DFT results

compound  space group  case  functional  remark  DOS near EF (about ±0.4 eV) [states/eV per atom]
IrRhZnIn  P-43m  -  HSE06  doubtful  0.257
BaAg3In4  P4/mmm, no. 123  -  OFR2  -  0.433
RhHg2  P4/mmm, no. 123  point defect Hg_{Rh}^0, supercell size: 24 atoms  LDA  -  0.390
ZrTaNb4N6  P3m1  neutral Ta-on-Zr antisite, 48-atom cell  HSE12s  -  0.194